DFT results

formula  case  theory  remark  result
the reaction SiFI2* → SiI2* + F* on Si-terminated tetragonal MoSi2(112)  -  harmonic transition-state theory on optB88-vdW//rev-vdW-DF2  the same calculation in rev-vdW-DF2 missed its lab check on barriers; a pose with a barely broken bond is lower; only an estimate, as no saddle converged  log10 k_b (s⁻¹ per site, unit coverages) at 300 °C 5.6
SiCl4 adsorbed on hydroxylated α-Al2O3(0001), with 5.1 terminal OH and 5.1 bridging OH per nm²  coverage 0.73 per nm², reacted: split into SiOHCl3 (with OH from the surface, unbound) and Cl (on Al), 1 Si-Cl bond opened  HSE06-D3//r²SCAN+rVV10  not checked against measurements; other products may be lower  E_ads for reactive adsorption from the gas phase (negative if exothermic) -1.49 eV
TiO2:Al (rutile, 2 Al_Ti + 1 V_O in 8 f.u.)  lowest arrangement found, (110) film strained 50% of the way to the lattice of RuO2, space group Cm, the ideal rutile cell's axes a ≤ b, single domain at 0 K and fixed strain  LDA  the same calculation in r2SCAN+rVV10 missed its lab check; undoped rutile TiO2 comes out much too soft  smallest principal static dielectric constant ε_s,min 30.5; middle principal value of the diagonalised static permittivity tensor 33.1; largest principal static dielectric constant 93.4
ferroelectric orthorhombic (Pca2_1) HfO2 with 3.12% uncompensated oxygen vacancies (per O site)  (001) film at 0% biaxial strain, Hf32O62 cell, lowest unconstrained path found for polarization reversal in 32 formula units  r²SCAN+rVV10  -  transition-state cell volume normalized per cation site 32.94 Å3; calculated E_gap (at the transition state) 1.60 eV